PBEsol+D3(BJ) predicts that silver indium sulfide (AgInS) [#46] (using the AgAuS cell parameters) has a density of states within about 0.4 eV of the Fermi level of 0.339 states/eV per atom.
PBEsol predicts that the Cu-Al compound Cu₂Al₅ [#139] ((100) in-plane biaxial strain of -1.5%) has a volume of 14 Å³ per atom.